Computed values

| Crystal | System | Theory | Remark | Result |
|---|---|---|---|---|
| isolated C⁰–Mg⁰ atom pair | lowest-energy state found, with respect to the isolated atoms | scalar-relativistic PBE0 | not checked against measurements | interaction energy ΔE_int at 0.3 Å 806.9 eV; interaction energy ΔE_int at 0.35 Å 569.7 eV; interaction energy ΔE_int at 0.4 Å 408.2 eV; interaction energy ΔE_int at 0.45 Å 296.8 eV; interaction energy ΔE_int at 0.5 Å 219.1 eV; interaction energy ΔE_int at 0.6 Å 125.2 eV |
| isolated neutral H–H atom pair | lowest-energy state found, with respect to the isolated atoms | scalar-relativistic LDA | not checked against measurements | interaction energy ΔE_int at 0.25 Å 15.83 eV; interaction energy ΔE_int at 0.3 Å 8.509 eV; interaction energy ΔE_int at 0.35 Å 3.827 eV; interaction energy ΔE_int at 0.4 Å 0.738 eV; interaction energy ΔE_int at 0.45 Å -1.333 eV; interaction energy ΔE_int at 0.5 Å -2.726 eV |
| isolated C⁰–Ge⁰ atom pair | lowest-energy state found, with respect to the isolated atoms | scalar-relativistic r2SCAN | not checked against measurements | interaction energy ΔE_int at 0.4 Å 785.5 eV; interaction energy ΔE_int at 0.45 Å 555.3 eV; interaction energy ΔE_int at 0.5 Å 398.7 eV; interaction energy ΔE_int at 0.6 Å 217.2 eV; interaction energy ΔE_int at 0.7 Å 126.2 eV; interaction energy ΔE_int at 0.8 Å 76.40 eV |
| isolated Ca⁰–Os⁰ atom pair | lowest-energy state found, with respect to the isolated atoms | scalar-relativistic r2SCAN | not checked against measurements; lacks spin-orbit coupling, which matters here | interaction energy ΔE_int at 1.6 Å 5.154 eV; interaction energy ΔE_int at 1.8 Å 0.347 eV; interaction energy ΔE_int at 2 Å -1.257 eV; interaction energy ΔE_int at 2.2 Å -1.809 eV |
| an isolated pair of neutral F and Tl atoms | lowest electronic state found, relative to the separate atoms | scalar-relativistic CCSD(T) | not checked against measurements | interaction energy ΔE_int at 0.25 Å 7063.5 eV; interaction energy ΔE_int at 0.3 Å 4545.5 eV; interaction energy ΔE_int at 0.35 Å 3063.3 eV; interaction energy ΔE_int at 0.4 Å 2148.3 eV; interaction energy ΔE_int at 0.45 Å 1547.8 eV; interaction energy ΔE_int at 0.5 Å 1133.4 eV |
| an isolated pair of neutral B and As atoms | lowest electronic state found, relative to the separate atoms | scalar-relativistic Hartree-Fock | not checked against measurements | interaction energy ΔE_int at 0.1 Å 11473.3 eV; interaction energy ΔE_int at 0.125 Å 7945.8 eV; interaction energy ΔE_int at 0.15 Å 5737.4 eV; interaction energy ΔE_int at 0.2 Å 3259.9 eV; interaction energy ΔE_int at 0.25 Å 2035.0 eV; interaction energy ΔE_int at 0.3 Å 1372.5 eV |
| isolated He⁰–Pb⁰ atom pair | lowest-energy state found, with respect to the isolated atoms | scalar-relativistic r2SCAN | not checked against measurements | interaction energy ΔE_int at 0.1 Å 9942.2 eV; interaction energy ΔE_int at 0.125 Å 6764.0 eV; interaction energy ΔE_int at 0.15 Å 4807.1 eV; interaction energy ΔE_int at 0.2 Å 2677.4 eV; interaction energy ΔE_int at 0.25 Å 1660.1 eV; interaction energy ΔE_int at 0.3 Å 1104.7 eV |
| isolated Si⁰–In⁰ atom pair | lowest-energy state found, with respect to the isolated atoms | scalar-relativistic Hartree-Fock | not checked against measurements | interaction energy ΔE_int at 0.6 Å 750.6 eV; interaction energy ΔE_int at 0.7 Å 466.1 eV; interaction energy ΔE_int at 0.8 Å 289.2 eV; interaction energy ΔE_int at 0.9 Å 177.7 eV; interaction energy ΔE_int at 1 Å 111.7 eV; interaction energy ΔE_int at 1.1 Å 72.36 eV |
| isolated C⁰–As⁰ atom pair | lowest-energy state found, with respect to the isolated atoms | scalar-relativistic LDA | not checked against measurements | interaction energy ΔE_int at 0.9 Å 50.16 eV; interaction energy ΔE_int at 1 Å 28.32 eV; interaction energy ΔE_int at 1.1 Å 14.07 eV; interaction energy ΔE_int at 1.2 Å 5.052 eV; interaction energy ΔE_int at 1.3 Å -0.431 eV; interaction energy ΔE_int at 1.4 Å -3.570 eV |
| isolated Ar⁰–Au⁰ atom pair | lowest-energy state found, with respect to the isolated atoms | scalar-relativistic PBE0 | not checked against measurements | interaction energy ΔE_int at 0.7 Å 655.4 eV; interaction energy ΔE_int at 0.8 Å 392.1 eV; interaction energy ΔE_int at 0.9 Å 239.8 eV; interaction energy ΔE_int at 1 Å 151.0 eV; interaction energy ΔE_int at 1.1 Å 97.40 eV; interaction energy ΔE_int at 1.2 Å 63.79 eV |
| isolated Ca⁰–Tl⁰ atom pair | lowest-energy state found, with respect to the isolated atoms | scalar-relativistic LDA | not checked against measurements | interaction energy ΔE_int at 0.3 Å 9216.0 eV; interaction energy ΔE_int at 0.35 Å 6197.0 eV; interaction energy ΔE_int at 0.4 Å 4275.5 eV; interaction energy ΔE_int at 0.45 Å 3027.1 eV; interaction energy ΔE_int at 0.5 Å 2205.7 eV; interaction energy ΔE_int at 0.6 Å 1249.3 eV |
| an isolated pair of neutral Li and Ga atoms | lowest electronic state found, relative to the separate atoms | scalar-relativistic ωB97M-V | not checked against measurements | interaction energy ΔE_int at 0.3 Å 771.1 eV; interaction energy ΔE_int at 0.35 Å 531.5 eV; interaction energy ΔE_int at 0.4 Å 383.3 eV; interaction energy ΔE_int at 0.45 Å 285.5 eV; interaction energy ΔE_int at 0.5 Å 216.7 eV; interaction energy ΔE_int at 0.6 Å 127.2 eV |
| an isolated pair of neutral H and Re atoms | lowest electronic state found, relative to the separate atoms | scalar-relativistic MP2 | not checked against measurements; lacks spin-orbit coupling, which matters here | interaction energy ΔE_int at 0.45 Å 177.9 eV; interaction energy ΔE_int at 0.5 Å 130.7 eV; interaction energy ΔE_int at 0.6 Å 72.83 eV; interaction energy ΔE_int at 0.7 Å 41.86 eV; interaction energy ΔE_int at 0.8 Å 24.33 eV; interaction energy ΔE_int at 0.9 Å 13.88 eV |
| isolated Zn⁰–Ag⁰ atom pair | lowest-energy state found, with respect to the isolated atoms | scalar-relativistic CCSD(T) | not checked against measurements | interaction energy ΔE_int at 0.9 Å 246.0 eV; interaction energy ΔE_int at 1 Å 157.7 eV; interaction energy ΔE_int at 1.1 Å 101.5 eV; interaction energy ΔE_int at 1.2 Å 64.10 eV; interaction energy ΔE_int at 1.3 Å 40.37 eV; interaction energy ΔE_int at 1.4 Å 25.44 eV |
| isolated Al⁰–Xe⁰ atom pair | lowest-energy state found, with respect to the isolated atoms | scalar-relativistic LDA | not checked against measurements | interaction energy ΔE_int at 1.2 Å 65.92 eV; interaction energy ΔE_int at 1.3 Å 47.42 eV; interaction energy ΔE_int at 1.4 Å 33.97 eV; interaction energy ΔE_int at 1.5 Å 24.18 eV; interaction energy ΔE_int at 1.6 Å 17.11 eV; interaction energy ΔE_int at 1.8 Å 8.479 eV |
| isolated Be⁰–B⁰ atom pair | lowest-energy state found, with respect to the isolated atoms | scalar-relativistic CCSD(T) | not checked against measurements | interaction energy ΔE_int at 0.25 Å 385.5 eV; interaction energy ΔE_int at 0.3 Å 262.6 eV; interaction energy ΔE_int at 0.35 Å 184.4 eV; interaction energy ΔE_int at 0.4 Å 133.3 eV; interaction energy ΔE_int at 0.45 Å 99.10 eV; interaction energy ΔE_int at 0.5 Å 75.79 eV |
| an isolated pair of neutral Nb and Os atoms | lowest electronic state found, relative to the separate atoms | scalar-relativistic ωB97M-V | not checked against measurements; lacks spin-orbit coupling, which matters here | interaction energy ΔE_int at 1.8 Å -2.424 eV; interaction energy ΔE_int at 2 Å -3.600 eV |
| isolated Br⁰–Cd⁰ atom pair | lowest-energy state found, with respect to the isolated atoms | scalar-relativistic CCSD(T) | not checked against measurements | interaction energy ΔE_int at 1 Å 192.4 eV; interaction energy ΔE_int at 1.1 Å 121.2 eV; interaction energy ΔE_int at 1.2 Å 77.91 eV; interaction energy ΔE_int at 1.3 Å 50.77 eV; interaction energy ΔE_int at 1.4 Å 33.18 eV; interaction energy ΔE_int at 1.5 Å 21.50 eV |
| isolated Y⁰–Nb⁰ atom pair | lowest-energy state found, with respect to the isolated atoms | scalar-relativistic ωB97M-V | not checked against measurements; the basis may hold a barely bound electron too tightly | interaction energy ΔE_int at 0.35 Å 6590.5 eV |
| isolated Ne⁰–Hf⁰ atom pair | lowest-energy state found, with respect to the isolated atoms | scalar-relativistic MP2 | not checked against measurements; lacks spin-orbit coupling, which matters here; less sure, as one determinant describes the pair poorly | interaction energy ΔE_int at 0.8 Å 188.9 eV; interaction energy ΔE_int at 0.9 Å 117.1 eV |
| isolated neutral Nb–Nb atom pair | lowest-energy state found, with respect to the isolated atoms | scalar-relativistic CCSD(T) | not checked against measurements | interaction energy ΔE_int at 1.1 Å 109.4 eV; interaction energy ΔE_int at 1.2 Å 64.48 eV; interaction energy ΔE_int at 1.3 Å 36.65 eV; interaction energy ΔE_int at 1.4 Å 19.26 eV; interaction energy ΔE_int at 1.5 Å 8.532 eV; interaction energy ΔE_int at 1.6 Å 2.142 eV |
| isolated Ag⁰–Sb⁰ atom pair | lowest-energy state found, with respect to the isolated atoms | scalar-relativistic r2SCAN | not checked against measurements | interaction energy ΔE_int at 0.35 Å 9036.1 eV; interaction energy ΔE_int at 0.4 Å 6254.5 eV; interaction energy ΔE_int at 0.45 Å 4533.7 eV; interaction energy ΔE_int at 0.5 Å 3378.0 eV; interaction energy ΔE_int at 0.6 Å 1923.2 eV; interaction energy ΔE_int at 0.7 Å 1107.6 eV |
| isolated Ag⁰–W⁰ atom pair | lowest-energy state found, with respect to the isolated atoms | scalar-relativistic PBE0 | not checked against measurements | interaction energy ΔE_int at 0.9 Å 407.9 eV; interaction energy ΔE_int at 1 Å 249.4 eV |
| isolated N⁰–Re⁰ atom pair | lowest-energy state found, with respect to the isolated atoms | scalar-relativistic LDA | not checked against measurements; lacks spin-orbit coupling, which matters here | interaction energy ΔE_int at 0.8 Å 131.1 eV; interaction energy ΔE_int at 0.9 Å 71.93 eV; interaction energy ΔE_int at 1 Å 37.85 eV; interaction energy ΔE_int at 1.1 Å 17.93 eV; interaction energy ΔE_int at 1.2 Å 6.043 eV; interaction energy ΔE_int at 1.3 Å -1.119 eV |
| isolated K⁰–W⁰ atom pair | lowest-energy state found, with respect to the isolated atoms | scalar-relativistic PBE0 | not checked against measurements | interaction energy ΔE_int at 0.7 Å 607.7 eV; interaction energy ΔE_int at 0.8 Å 367.1 eV; interaction energy ΔE_int at 0.9 Å 226.7 eV |
| isolated H⁰–Kr⁰ atom pair | lowest-energy state found, with respect to the isolated atoms | scalar-relativistic ωB97M-V | not checked against measurements | interaction energy ΔE_int at 0.05 Å 6967.5 eV; interaction energy ΔE_int at 0.07 Å 4367.2 eV; interaction energy ΔE_int at 0.1 Å 2565.3 eV; interaction energy ΔE_int at 0.125 Å 1790.5 eV; interaction energy ΔE_int at 0.15 Å 1304.1 eV; interaction energy ΔE_int at 0.2 Å 749.7 eV |
| isolated N⁰–Pd⁰ atom pair | lowest-energy state found, with respect to the isolated atoms | scalar-relativistic PBE0 | not checked against measurements | interaction energy ΔE_int at 1 Å 35.90 eV; interaction energy ΔE_int at 1.1 Å 20.18 eV; interaction energy ΔE_int at 1.2 Å 10.55 eV; interaction energy ΔE_int at 1.3 Å 4.740 eV; interaction energy ΔE_int at 1.4 Å 1.329 eV; interaction energy ΔE_int at 1.5 Å -0.577 eV |
| an isolated pair of neutral He and Pd atoms | lowest electronic state found, relative to the separate atoms | scalar-relativistic r2SCAN | not checked against measurements | interaction energy ΔE_int at 1.3 Å 2.681 eV; interaction energy ΔE_int at 1.4 Å 1.461 eV; interaction energy ΔE_int at 1.5 Å 0.764 eV; interaction energy ΔE_int at 1.6 Å 0.376 eV; interaction energy ΔE_int at 1.8 Å 0.061 eV; interaction energy ΔE_int at 2 Å -0.010 eV |
| isolated V⁰–W⁰ atom pair | lowest-energy state found, with respect to the isolated atoms | scalar-relativistic Hartree-Fock | not checked against measurements | interaction energy ΔE_int at 0.3 Å 9479.3 eV; interaction energy ΔE_int at 0.35 Å 6320.0 eV; interaction energy ΔE_int at 0.4 Å 4304.9 eV; interaction energy ΔE_int at 0.45 Å 2999.9 eV; interaction energy ΔE_int at 0.5 Å 2144.9 eV; interaction energy ΔE_int at 0.6 Å 1168.0 eV |
| isolated N⁰–Pb⁰ atom pair | lowest-energy state found, with respect to the isolated atoms | scalar-relativistic PBE0 | not checked against measurements; lacks spin-orbit coupling, which matters here | interaction energy ΔE_int at 0.8 Å 183.0 eV; interaction energy ΔE_int at 0.9 Å 113.3 eV; interaction energy ΔE_int at 1 Å 70.67 eV; interaction energy ΔE_int at 1.1 Å 43.56 eV; interaction energy ΔE_int at 1.2 Å 26.07 eV; interaction energy ΔE_int at 1.3 Å 14.79 eV |
| isolated In⁰–Te⁰ atom pair | lowest-energy state found, with respect to the isolated atoms | scalar-relativistic MP2 | not checked against measurements | interaction energy ΔE_int at 0.9 Å 465.6 eV; interaction energy ΔE_int at 1 Å 294.6 eV; interaction energy ΔE_int at 1.1 Å 186.6 eV; interaction energy ΔE_int at 1.2 Å 119.1 eV; interaction energy ΔE_int at 1.3 Å 76.77 eV; interaction energy ΔE_int at 1.4 Å 49.82 eV |
| isolated Pb⁰–Bi⁰ atom pair | lowest-energy state found, with respect to the isolated atoms | scalar-relativistic CCSD(T) | not checked against measurements; lacks spin-orbit coupling, which matters here | interaction energy ΔE_int at 1.2 Å 188.9 eV; interaction energy ΔE_int at 1.3 Å 122.7 eV; interaction energy ΔE_int at 1.4 Å 80.12 eV; interaction energy ΔE_int at 1.5 Å 52.45 eV; interaction energy ΔE_int at 1.6 Å 34.23 eV; interaction energy ΔE_int at 1.8 Å 13.95 eV |